Simulation summary

Formula; Symmetry; System; Method; Remark; Average electron effective mass [m_e]
orthorhombic Al2SSe2; Immm; -; r2SCAN meta-GGA; -; 1.04
triclinic LiGaCl3Br; P1; -; PBEsol+D3(BJ); -; 0.65
monoclinic C26H16O2; P21/c; -; r2SCAN+D4; -; 1.36
BaSrTl2I6; R3; -; mBEEF; -; 1.33
C10H10I2CdN6O2; P-1; -; HSE06+D3(BJ); doubtful; 4.12
monoclinic K2Ti4O9; C2/m; at 8 GPa; r2SCAN meta-GGA; doubtful; 2.49
triclinic C40H42; P-1; -; mBEEF; -; 3.58
tetragonal Cs2CAs2; I4/mmm; -; DFT (PBEsol); -; 0.85
monoclinic HfSn2S5Se; Cm; at 1.5 GPa; DFT-LDA; -; 0.95
monoclinic SnGeSi4N8; Pm; -; r2SCAN meta-GGA; -; 0.44
LiTiIrSn; F-43m; -; r2SCAN meta-GGA; -; 0.89
cubic LiNbRhTl; F-43m; -; BLYP; -; 0.31
ZnGeS3; R-3; -; HSE06 hybrid DFT; -; 0.20
CH2ClI; Pna21; +0.5% biaxial strain in the (001) plane; r2SCAN meta-GGA; -; 1.42
monoclinic In2ZrBr2I4; C2/m; -; HSE06 hybrid DFT; -; 1.14
rhombohedral LuAlH6; R-3m; -; r2SCAN+D4; -; 0.29
monoclinic CaZn3O4; Cm; -; LAK; -; 0.26
Cd2Sn2SiO8; C2/m; -; PBEsol+D3(BJ); -; 0.20
monoclinic C2H5F6N2As; P21/c; -; rVV10; -; 1.45
rhombohedral KTlI2; R-3m; at 8 GPa; r2SCAN meta-GGA; -; 0.72
tetragonal Ba2TiSnO6; P4/mmm; -; GLLB-SC; -; 0.44
triclinic C11H12FIN4O3; P1; at 2 GPa; DFT-LDA; doubtful; 1.71
orthorhombic RbKC2O2; Cmcm; +3% uniaxial strain along [010]; mBJ; -; 0.72
orthorhombic MgCd3SeTe3; Amm2; -; GAM; -; 0.09